Simulation summary

- bilayer GeTe: r2SCAN+rVV10 (remark: this method failed a lab check: normal stiffness) normal traction–separation stiffness 48.8 GPa/nm
- AuBr bilayer: r2SCAN+rVV10 (remark: this method failed a lab check: normal stiffness) normal traction–separation stiffness 37.3 GPa/nm
- CaCl₂(H₂O)₂ bilayer: r2SCAN+rVV10 (remark: this method failed a lab check: normal stiffness) normal traction–separation stiffness 94.7 GPa/nm
- CuAlP₂Se₆ bilayer: r2SCAN+rVV10 normal traction–separation stiffness 54.7 GPa/nm, ks 13.6 GPa/nm, interlayer distance between facing atomic planes 3.33 angstrom
- CuSe₂Cl bilayer: r2SCAN+rVV10 (remark: this method failed a lab check: normal stiffness) normal traction–separation stiffness 55.4 GPa/nm
- bilayer NbReTe4: r2SCAN+rVV10 normal traction–separation stiffness 42.7 GPa/nm, ks 18.1 GPa/nm, interlayer distance between facing atomic planes 2.93 angstrom
- Nb₂AgTe₄ bilayer: r2SCAN+rVV10 normal traction–separation stiffness 66.1 GPa/nm, ks 9.74 GPa/nm, interlayer distance between facing atomic planes 3.34 angstrom
- LaSe₃ bilayer: r2SCAN+rVV10 normal traction–separation stiffness 54.8 GPa/nm, ks 13.3 GPa/nm, interlayer distance between facing atomic planes 3.53 angstrom
- Ga₂Te₅ bilayer: r2SCAN+rVV10 normal traction–separation stiffness 38.7 GPa/nm, ks 16.7 GPa/nm, interlayer distance between facing atomic planes 2.62 angstrom
- GeI₂ bilayer: r2SCAN+rVV10 (remark: this method failed a lab check: normal stiffness) normal traction–separation stiffness 34.9 GPa/nm
- bilayer Sb2Te2Se: r2SCAN+rVV10 normal traction–separation stiffness 36.8 GPa/nm, ks 15.7 GPa/nm, interlayer distance between facing atomic planes 3.12 angstrom
- PtI₂ bilayer: r2SCAN+rVV10 (remark: this method failed a lab check: normal stiffness) normal traction–separation stiffness 47.3 GPa/nm
- bilayer As2S3: r2SCAN+rVV10 normal traction–separation stiffness 56.5 GPa/nm, ks 15.7 GPa/nm, interlayer distance between facing atomic planes 2.13 angstrom
- BiSbTe₃ bilayer: r2SCAN+rVV10 normal traction–separation stiffness 34.0 GPa/nm, ks 17.2 GPa/nm, interlayer distance between facing atomic planes 2.99 angstrom
- InSb₂Se₄Br bilayer: r2SCAN+rVV10 (remark: this method failed a lab check: normal stiffness) normal traction–separation stiffness 76.3 GPa/nm
- InGaS₃ bilayer: r2SCAN+rVV10 normal traction–separation stiffness 44.4 GPa/nm, ks 11.4 GPa/nm, interlayer distance between facing atomic planes 2.50 angstrom
- bilayer NbOsS4: r2SCAN+rVV10 normal traction–separation stiffness 74.1 GPa/nm, ks 21.2 GPa/nm, interlayer distance between facing atomic planes 2.55 angstrom
- bilayer V2PdSe6: r2SCAN+rVV10 normal traction–separation stiffness 70.1 GPa/nm, ks 24.3 GPa/nm, interlayer distance between facing atomic planes 2.40 angstrom
- ZrSe₃ bilayer: r2SCAN+rVV10 normal traction–separation stiffness 57.4 GPa/nm, ks 15.3 GPa/nm, interlayer distance between facing atomic planes 3.16 angstrom
- ZrSeS bilayer: r2SCAN+rVV10 normal traction–separation stiffness 59.2 GPa/nm, ks 16.3 GPa/nm, interlayer distance between facing atomic planes 3.04 angstrom
- TiNbTe₄ bilayer: r2SCAN+rVV10 normal traction–separation stiffness 55.9 GPa/nm, ks 24.4 GPa/nm, interlayer distance between facing atomic planes 3.24 angstrom
- CdI₂ bilayer: r2SCAN+rVV10 (remark: this method failed a lab check: normal stiffness) normal traction–separation stiffness 32.4 GPa/nm
- VNi₂Te₂ bilayer: r2SCAN+rVV10 normal traction–separation stiffness 57.4 GPa/nm, ks 17.0 GPa/nm, interlayer distance between facing atomic planes 3.39 angstrom
- SnSe bilayer: r2SCAN+rVV10 (remark: this method failed a lab check: normal stiffness) normal traction–separation stiffness 94.3 GPa/nm
- InBr₃ bilayer: r2SCAN+rVV10 (remark: this method failed a lab check: normal stiffness) normal traction–separation stiffness 37.9 GPa/nm
- bilayer GeSe: r2SCAN+rVV10 (remark: this method failed a lab check: normal stiffness) normal traction–separation stiffness 84.4 GPa/nm
- NiSeO₃ bilayer: r2SCAN+rVV10 normal traction–separation stiffness 64.9 GPa/nm, ks 37.5 GPa/nm, interlayer distance between facing atomic planes 1.80 angstrom
- PdPS bilayer: r2SCAN+rVV10 normal traction–separation stiffness 81.6 GPa/nm, ks 14.9 GPa/nm, interlayer distance between facing atomic planes 2.60 angstrom
- KRe₂O₄F₇ bilayer: r2SCAN+rVV10 (remark: this method failed a lab check: normal stiffness) normal traction–separation stiffness 64.3 GPa/nm
- FeCoTe₄ bilayer: r2SCAN+rVV10 normal traction–separation stiffness 92.1 GPa/nm, ks 19.5 GPa/nm, interlayer distance between facing atomic planes 2.95 angstrom
- Nb₂CuS₄ bilayer: r2SCAN+rVV10 normal traction–separation stiffness 79.8 GPa/nm, ks 11.4 GPa/nm, interlayer distance between facing atomic planes 3.04 angstrom
- Sb₂Te₃ bilayer: r2SCAN+rVV10 normal traction–separation stiffness 35.1 GPa/nm, ks 17.4 GPa/nm, interlayer distance between facing atomic planes 2.99 angstrom